Simulation summary

Within DFT-PBEsol, tetragonal ScGe2TaO8 (space group I-4, #82) (remark: without LO-TO splitting) is found to have a highest-frequency Γ mode without LO–TO splitting of 788 cm^-1.
Within DFT-r2SCAN, rhombohedral Al7P2As3Sb2 (space group R3m, #160) (under biaxial strain of -3% in the (10-10) plane) is found to have a mean atomic volume of 23.0 Å³ per atom.
cubic InCa3N (space group Pm-3m, #221) was studied in DFT-PBEsol, where its mean atomic volume equals 23.2 Å³ per atom.
orthorhombic Al3GaInP5 (space group Imm2, #44) (under biaxial strain of +1% in the (001) plane) was studied in DFT-r2SCAN, where its distance from phosphorus to the furthest atom in its first coordination sphere equals 2.529 Å and its ε_⊥ (normal to the (001) plane) equals -0.992 %.